rev-vdW-DF2 run on MoVTe2Se2 in P3m1, +1.5% biaxial (0001) strain at constant perpendicular cell length finished: net magnetic moment μ = 0.1 μB per atom
PET-OMat-S+D3(BJ) (machine-learned potential) run on Ga2SiTe in P3m1, (0001)-plane biaxial strain: +1% finished: energy relative to the unstrained structure = 1.966 meV/atom, average in-plane stress (tensile positive) = 1.211 GPa
r2SCAN+rVV10 run on W4SeS7 in Cm, -3% biaxial (100) strain at constant perpendicular cell length finished: calculated smallest valence-to-conduction band gap at the same k-point = 1.482 eV
DFT-PBEsol run on TlAu3S2 in C2/m finished: electron band mass = 0.25 m₀
DFT (LDA) run on cubic PbTiO3, P = 4 GPa finished: electron band mass = 0.63 m₀
DFT-r2SCAN run on SrAu2 in P6/mmm finished: density of states within about 0.2 eV of the Fermi energy = 0.301 states/eV per atom, average Fermi velocity = 8.483 10⁵ m/s
HSEsol run on K2BiSbF12 in Cmmm finished: calculated band gap Eg = 5.2 eV
HSE06@PBE run on Ge2SiN4 in I-42d, -3% [100] uniaxial strain finished: calculated smallest valence-to-conduction band gap at the same k-point = 3.988 eV
DFT-PBEsol run on BAlP2 in P-4m2 finished: Voigt–Reuss–Hill shear modulus = 74.47 GPa, isotropic Young's modulus in the Voigt–Reuss–Hill (VRH) scheme = 183.9 GPa, C11 = 223.8 GPa, C12 = 32.45 GPa, C13 = 74.32 GPa
DFT-PBE run on chalcopyrite CuGaS2 finished: ρ_calc = 4.270 g/cm^3, mean NN distance = 2.316 Å, unit-cell parameter a = 5.373 Å, unit cell dimension c = 10.63 Å, Ga-site bond length averaged over the 4 nearest neighbours = 2.323 Å [expt.: density = 4.35 g/cm³ (chalcopyrite), a = 5.35, c = 10.46 Å (chalcopyrite, 298 K)]
DFT-PBEsol run on GeSi4C5 in Cm, (100)-plane biaxial strain: +1.5% finished: density of states within about 0.2 eV of the Fermi energy = 0.114 states/eV per atom, energy relative to the unstrained structure = 3.408 meV/atom, average in-plane stress (tensile positive) = 2.947 GPa
DFT-PBE run on Mg3MnTe4 in P-4m2, (001)-plane biaxial strain: +1.5% finished: unit-cell parameter a = 4.630 Å, unit cell dimension c = 12.64 Å, ρ_calc = 3.912 g/cm^3, mean NN distance = 2.792 Å, shortest Mg–neighbor distance in the first coordination shell = 2.821 Å, maximum first-shell bond length around magnesium = 2.827 Å
r2SCAN+rVV10 run on Sn2OF2 in C2/m, (001)-plane biaxial strain: +1% finished: electron band mass = 1.03 m₀
DFT-PBEsol run on InGa2AlSe6 in R3 finished: enthalpy of formation = -0.5 eV atom⁻¹
DFT-PBEsol run on NaAgCl2 in P4/mmm (remark: without LO-TO splitting) finished: maximum zone-center phonon frequency (no LO-TO splitting) = 214 cm⁻¹
DFT-PBE run on CoRu in P3m1 (remark: doubtful) finished: enthalpy of formation = 0.2 eV atom⁻¹